First-principles data

tetragonal TiRu<sub>2</sub>Ni (P4/mmm, no. 123), keeping the WRu<sub>2</sub>Ni lattice | PBEsol | elastic constant C13: 207.5 GPa | elastic constant C33: 281.4 GPa | elastic constant C44: 157.9 GPa | largest spin moment on one atom: 0.000 μB | Poisson's ratio (Hill average): 0.310 | longitudinal speed of sound in a polycrystal: 6.171 km/s